Ca3Cu2O4Cl2 (I4/mmm), neutral F interstitial, 44-atom cell, from the pure elements | LDA (remark: doubtful: it includes the strain energy of another functional's geometry) | formation energy -1.96 eV